monoclinic ordered In₀.₇₅Ga₀.₂₅As₀.₅Sb₀.₅(100) surface (space group C2/m, monoclinic), 6.7 Å slab by LDA → work function 4.35 eV
tetragonal CuAl₈(100) surface (space group I4/mmm, tetragonal), 8.4 Å slab by r2SCAN → work function 3.84 eV
orthorhombic NiIn₂(010) surface (space group Fddd, orthorhombic), 7.0 Å slab by r2SCAN+rVV10 → work function 4.30 eV
tetragonal Ta₂NbGa₂(100) surface (space group P4/mbm, tetragonal), 3.4 Å slab by WC → work function 4.24 eV
tetragonal Zr₄IrPt(101) surface (space group P4/mcc, tetragonal), 6.3 Å slab by PBEsol → work function 3.84 eV
Y2Ga2Se (space group R-3m), (11-20) surface, 8.2 Å film by WC → work function 3.71 eV
CaYCu2Ga4 (space group Amm2), (010) surface, 10.6 Å film by r2SCAN+D3(BJ)-ATM → work function 3.92 eV
NbRu4CuAl4 (space group Amm2), (010) surface, 8.4 Å film by PBEsol → work function 4.83 eV
Sc₃RuPt₂, (101̄0) slab, ~12 Å thick ({211} of the parent cubic lattice) by vdW-DF-C09 → work function 3.28 eV
La₃Bi₇, (010) slab, thickness of about 13 Å, with substitution of the outermost Bi by Sn by BEEF-vdW → work function 3.53 eV
trigonal CoNiW₂P₄(101̄0) surface (space group P3̄m1, trigonal), 8.6 Å slab by r2SCAN → work function 5.06 eV
tetragonal TbNi₂B₂C(100) surface (space group I4/mmm, tetragonal), 7.0 Å slab by PBEsol → work function 4.09 eV